Calculated properties

crystal, system, theory, Cr off-site displacement Δr [Å]
rutile tin dioxide, "substitutional chromium on the tin site (CrSn), charge state 0, 2 unpaired spins", DFT-r2SCAN, 0.00